{"compound": "Ca2Ni3AuGe4", "space_group": "P-4m2", "method": "DFT (r2SCAN)", "theoretical SOC-corrected band gap [eV]": 0.00}
{"compound": "RhPd4Au", "space_group": "C2/m", "method": "DFT (r2SCAN)", "theoretical SOC-corrected band gap [eV]": 0.00}
{"compound": "Pd5BiTe", "space_group": "P4/mmm", "method": "DFT (r2SCAN)", "theoretical SOC-corrected band gap [eV]": 0.00}
{"compound": "Gd2AsIBr", "space_group": "P3m1", "method": "r²SCAN+rVV10", "theoretical SOC-corrected band gap [eV]": 0.00}
{"compound": "MnRhIr2", "space_group": "I4/mmm", "method": "DFT (r2SCAN)", "theoretical SOC-corrected band gap [eV]": 0.00}
{"compound": "Hf2Rh2Sn", "space_group": "P4/mbm", "method": "DFT (r2SCAN)", "theoretical SOC-corrected band gap [eV]": 0.00}
{"compound": "U3Si2", "space_group": "P4/mbm", "method": "DFT (r2SCAN)", "theoretical SOC-corrected band gap [eV]": 0.00, "experiment": "band gap 0 eV (β, D5a, metallic, no gap)"}
{"compound": "BaYSn", "space_group": "P4/nmm", "method": "DFT (r2SCAN)", "theoretical SOC-corrected band gap [eV]": 0.00}
{"compound": "BaAu6Sn8", "space_group": "R-3", "method": "DFT (r2SCAN)", "theoretical SOC-corrected band gap [eV]": 0.00}
{"compound": "FeIn2TeO8", "space_group": "Cmmm", "method": "r²SCAN+U", "theoretical SOC-corrected band gap [eV]": 0.00}
{"compound": "BeAl2B28", "space_group": "P1", "method": "hybrid DFT (HSE06)", "theoretical SOC-corrected band gap [eV]": 1.31}
{"compound": "Y10Ge3Sb3", "space_group": "P-62m", "method": "DFT (r2SCAN)", "theoretical SOC-corrected band gap [eV]": 0.00}
{"compound": "CaPtCuGa2", "space_group": "I-4m2", "method": "DFT (r2SCAN)", "theoretical SOC-corrected band gap [eV]": 0.00}
{"compound": "CaInBi", "space_group": "Pnma", "method": "hybrid DFT (HSE06)", "theoretical SOC-corrected band gap [eV]": 0.00}
{"compound": "La2RhIrAs2O2", "space_group": "P-4m2", "method": "DFT (r2SCAN)", "theoretical SOC-corrected band gap [eV]": 0.00}
{"compound": "CaIr12B6", "space_group": "R-3m", "method": "DFT (r2SCAN)", "theoretical SOC-corrected band gap [eV]": 0.00}
{"compound": "Ga5As3Te3", "space_group": "Pmm2", "method": "r²SCAN+rVV10", "theoretical SOC-corrected band gap [eV]": 0.00}
{"compound": "Ca2Pt4Sn3Sb", "space_group": "P-4m2", "method": "DFT (r2SCAN)", "theoretical SOC-corrected band gap [eV]": 0.00}
{"compound": "Cu2NiSnS4", "space_group": "C2", "method": "DFT (r2SCAN)", "theoretical SOC-corrected band gap [eV]": 0.00, "experiment": "Cu2NiSnS4 (phase not stated): optical gap 1.35 eV (direct, Cu-rich and Ni-poor film, Tauc plot)"}
{"compound": "Nb14PtGa", "space_group": "Cmmm", "method": "DFT (r2SCAN)", "theoretical SOC-corrected band gap [eV]": 0.00}
{"compound": "CuAu4Zn7", "space_group": "P-1", "method": "DFT (r2SCAN)", "theoretical SOC-corrected band gap [eV]": 0.00}
{"compound": "Fe4Ir15Pd", "space_group": "P4/mmm", "method": "DFT (r2SCAN)", "theoretical SOC-corrected band gap [eV]": 0.00}
{"compound": "CsPb(CO3)2", "space_group": "C2/c", "method": "hybrid DFT (HSE06)", "theoretical SOC-corrected band gap [eV]": 0.00}
{"compound": "Ta5Al", "space_group": "Cmmm", "method": "DFT (r2SCAN)", "theoretical SOC-corrected band gap [eV]": 0.00}
{"compound": "Cu2ZnGaTe4", "space_group": "I-42m", "method": "r²SCAN+rVV10", "theoretical SOC-corrected band gap [eV]": 0.00}
{"compound": "Rb4Sm3BiSe8", "space_group": "R-3m", "method": "hybrid DFT (HSE06)", "remark": "4f levels left out", "theoretical SOC-corrected band gap [eV]": 2.57}
{"compound": "Na4MnPu3S8", "space_group": "R-3m", "method": "DFT (r2SCAN)", "theoretical SOC-corrected band gap [eV]": 0.00}
{"compound": "Ta3Se8Br6", "space_group": "P-1", "method": "hybrid DFT (HSE06)", "theoretical SOC-corrected band gap [eV]": 0.00}
{"compound": "chi-phase Sc5Re24", "method": "DFT (r2SCAN)", "theoretical SOC-corrected band gap [eV]": 0.00, "experiment": "band gap 0 eV (A12, a metal, no gap)"}
{"compound": "Sc6GeTe2Se3", "space_group": "C2/m", "method": "hybrid DFT (HSE06)", "theoretical SOC-corrected band gap [eV]": 0.00}
{"compound": "Sc4Ir3Pt", "space_group": "P4/mmm", "method": "DFT (r2SCAN)", "theoretical SOC-corrected band gap [eV]": 0.00}
{"compound": "BiFe6O2(PO4)6", "space_group": "Pm", "method": "r²SCAN+U", "theoretical SOC-corrected band gap [eV]": 0.00}